Compound & System & Theory & Remark & Result \\
\hline
interstitial chlorine in amorphous indium gallium zinc oxide (In:Ga:Zn = 1:4:1) & mean over sites, Fermi level at the conduction band minimum, against ½Cl2 & HSE06 & a learned potential made the glass; not checked against measurements & formation energy of the defect in the -1 charge state -0.92 eV \\
clean (110) surface of tungsten & C atom (bonded to H and 2 C, and to 3 W of the surface; one of 2 alike) of intact adsorbed MgCp2, coverage 0.88 per nm² & r2SCAN+rVV10 & partly dissociated, with a bond stretched by over 18% & bond length d(C-H) 1.15 angstrom; r(C-C) 1.50 angstrom; distance from C to the nearest surface W atom 2.29 angstrom; d$_{max}$(C–W) to the surface 2.51 angstrom; vertical offset Δz from the highest non-H atom of the pre-adsorption surface 1.8 angstrom \\